Calculated properties

With PBEsol, we obtain for Si: silicon with 3 B, 1 N and 1 H added, and 3 Si removed, in charge state −2, structure fc4e86 an energy change from the start of -1.92 eV.